HSE06 hybrid DFT gives the (100) surface of CaAu2GaAl (space group I-4m2) (4.1 Å film) an average DOS within approximately ±0.2 eV of the Fermi level of 0.723 states/eV per atom.
HSE06 hybrid DFT gives AgHfNb (space group P4/nmm) an average DOS within approximately ±0.2 eV of the Fermi level of 0.635 states/eV per atom.
DFT (PBEsol) predicts that a neutral Zn vacancy (site 3 of 3) in Ba2Pt3PdZn4 (space group P-4m2) (30-atom cell) has an average DOS within approximately ±0.4 eV of the Fermi level of 0.306 states/eV per atom.
SevenNet-l3i5 (machine-learned potential) predicts that Bi4O4Se3 (space group Amm2) has an average volume per atom of 20.1 A^3/atom.
vdW-DF-cx gives Cs2Rb2Cd4SbAs3 (space group I4mm) (remark: doubtful: it includes the strain energy of another functional's geometry) a mixing energy relative to CsRbCd2Sb2 and CsRbCd2As2 in the P4mm structure of 10.46 meV atom⁻¹.
r2SCAN+rVV10 gives Br6CsPbTl (space group P312) (remark: doubtful) a hole effective mass (harmonic mean over directions) of 9.079 m0.
DD-RSH-CAM predicts that Li4S3Se3Si2 (space group P1) has a theoretical Eg of 4.00 eV.
DFT (PBEsol) predicts that a Sc_Mg^× center in AlMgRu4Sc2 (space group P4/mmm) (vs. pure elements, 32 atoms/cell) has an E_f of -1.61 eV.